Computed values

When the first transition state in the aqueous cleavage of the Si-N bond of Si(NHSiH3)2(OH)-NHSiH3 (a cluster model of silicon nitride) by HO2⁻ (keeping its O-O bond) (3 further explicit waters, etchant at 1 mol/L, associative path; at this point: Si-O forms) is calculated with ωB97M-V/SMD//B3LYP-D4, the Wiberg bond index of the Si–N bond to the leaving group is 0.78, the intrinsic atomic orbital (IAO) charge on the Si center is 1.74 e, the IAO atomic charge on the departing N atom is -1.17 e and the bond order (Wiberg) of the nascent Si–O bond is 0.20.

We ran ωB97M-V/SMD//B3LYP-D4 on the fourth transition state in the aqueous cleavage of the Si-N bond of Si(SiH3)2(NH2)-NHSiH3 (a cluster model of silicon-rich nitride) by OH⁻ (3 further explicit waters, etchant at 1 mol/L, associative path; at this point: H transfer) and found that its Wiberg bond index of the Si–N bond to the leaving group is 0.48, its intrinsic atomic orbital (IAO) charge on the Si center is 1.17 e and its IAO atomic charge on the departing N atom is -1.02 e.

We ran ωB97M-V/SMD//B3LYP-D4 on the second transition state in the aqueous cleavage of the Si-N bond of Si(NHSiH3)(NH2)2-NH2 (a cluster model of silicon nitride) by water (3 further explicit waters, in pure water, associative path; at this point: Si-N breaks) and found that its Wiberg bond index of the Si–N bond to the leaving group is 0.13, its intrinsic atomic orbital (IAO) charge on the Si center is 1.77 e and its IAO atomic charge on the departing N atom is -0.84 e.

We ran ωB97M-V/SMD//B3LYP-D4 on the second transition state in the aqueous cleavage of the Si-N bond of Si(SiH3)2(NH2)-NHSiH3 (a cluster model of silicon-rich nitride) by HF2⁻ (3 further explicit waters, etchant at 1 mol/L, associative path; at this point: Si-F forms) and found that its Wiberg bond index of the Si–N bond to the leaving group is 0.65, its intrinsic atomic orbital (IAO) charge on the Si center is 1.07 e, its IAO atomic charge on the departing N atom is -1.16 e and its bond order (Wiberg) of the nascent Si–F bond is 0.20.

When the first intermediate on the Si–N cleavage pathway for OH⁻ attack on the SiN_x model cluster Si(NH2)3-NH2 in water (1 further explicit water, etchant at 1 mol/L, associative path; at this point: adduct) is calculated with ωB97M-V/SMD//B3LYP-D4, the Wiberg bond index of the Si–N bond to the leaving group is 0.73, the intrinsic atomic orbital (IAO) charge on the Si center is 1.69 e, the IAO atomic charge on the departing N atom is -1.06 e and the Wiberg bond index of the newly formed Si–O bond is 0.50.

We ran ωB97M-V/SMD//B3LYP-D4 on the fourth transition state in the aqueous cleavage of the Si-N bond of SiF3-NHCH3 (a cluster model of SiCN) by water (helped by H3PO4) (3 further explicit waters, etchant at 1 mol/L, associative path; at this point: Si-O breaks and H transfer) and found that its Wiberg bond index of the Si–N bond to the leaving group is 0.47, its intrinsic atomic orbital (IAO) charge on the Si center is 1.98 e and its IAO atomic charge on the departing N atom is -0.62 e.

When the intermediate in the aqueous cleavage of the Si-N bond of Si(OPO(OH)2)(OH)2-NHSiH3 (a cluster model of nitride in phosphoric acid) by HO2⁻ (keeping its O-O bond) (3 further explicit waters, etchant at 1 mol/L, associative path; at this point: adduct) is calculated with ωB97M-V/SMD//B3LYP-D4, the Wiberg bond index of the Si–N bond to the leaving group is 0.44, the intrinsic atomic orbital (IAO) charge on the Si center is 1.85 e and the IAO atomic charge on the departing N atom is -0.94 e.

We ran ωB97M-V/SMD//B3LYP-D4 on the second intermediate in the aqueous cleavage of the Si-N bond of Si(SiH3)2(NH2)-NHSiH3 (a cluster model of silicon-rich nitride) by H3PO4 (3 further explicit waters, etchant at 1 mol/L, associative path; at this point: adduct) and found that its Wiberg bond index of the Si–N bond to the leaving group is 0.40, its intrinsic atomic orbital (IAO) charge on the Si center is 0.91 e, its IAO atomic charge on the departing N atom is -0.94 e and its Wiberg bond index of the newly formed Si–O bond is 0.67.

When the first transition state in the aqueous cleavage of the Si-N bond of Si(OH)3-NHSi(OH)3 (a cluster model of silicon nitride) by two HF (3 further explicit waters, etchant at 1 mol/L, its parts already together, associative path; at this point: Si-F forms and 2 H transfers) is calculated with ωB97M-V/SMD//B3LYP-D4, the Wiberg bond index of the Si–N bond to the leaving group is 0.50, the intrinsic atomic orbital (IAO) charge on the Si center is 1.90 e, the IAO atomic charge on the departing N atom is -0.97 e and the bond order (Wiberg) of the nascent Si–F bond is 0.18.

When intermediate no. 3 in the aqueous H3PO4 reaction that cleaves the Si-N bond of SiF3-NHSiF3, a silicon-nitride cluster model (3 further explicit waters, etchant at 1 mol/L, associative path; at this point: adduct) is calculated with ωB97M-V/SMD//B3LYP-D4, the Wiberg bond index of the Si–N bond to the leaving group is 0.39, the intrinsic atomic orbital (IAO) charge on the Si center is 1.96 e and the IAO atomic charge on the departing N atom is -0.98 e.

We ran ωB97M-V/SMD//B3LYP-D4 on the third transition state in the aqueous cleavage of the Si-N bond of SiF3-NHSiF3 (a cluster model of silicon nitride) by acid hydrolysis with H3O⁺ (3 further explicit waters, etchant at 1 mol/L, associative path; at this point: H transfer) and found that its Wiberg bond index of the Si–N bond to the leaving group is 0.55, its intrinsic atomic orbital (IAO) charge on the Si center is 2.02 e and its IAO atomic charge on the departing N atom is -1.09 e.

When the second TS of Si-N bond scission by HF in aqueous solution (Si(NH2)3-NH2 cluster model of silicon nitride) (1 further explicit water, etchant at 1 mol/L, associative path; at this point: Si-N breaks) is calculated with ωB97M-V/SMD//B3LYP-D4, the Wiberg bond index of the Si–N bond to the leaving group is 0.13, the intrinsic atomic orbital (IAO) charge on the Si center is 1.82 e and the IAO atomic charge on the departing N atom is -0.84 e.

When the fourth intermediate in the aqueous cleavage of the Si-N bond of Si(SiH3)2(NH2)-NHSiH3 (a cluster model of silicon-rich nitride) by HF2⁻ (3 further explicit waters, etchant at 1 mol/L, associative path; at this point: adduct) is calculated with ωB97M-V/SMD//B3LYP-D4, the Wiberg bond index of the Si–N bond to the leaving group is 0.35, the intrinsic atomic orbital (IAO) charge on the Si center is 1.21 e and the IAO atomic charge on the departing N atom is -0.91 e.